DFT results

## PbS(100) deposited on orthorhombic perovskite BaTiO₃(100)
r2SCAN+rVV10 results
ideal work of separation (W_sep): 1.41 J/m²
minimum atom–atom distance between film and substrate: 2.57 Å
interface dipole: -0.535 eV

## F-43m InSb(110) on Fd-3m Si(110), fit 3
r2SCAN+rVV10 results
ideal work of separation (W_sep): 1.50 J/m²
minimum atom–atom distance between film and substrate: 2.55 Å
interface dipole: -0.783 eV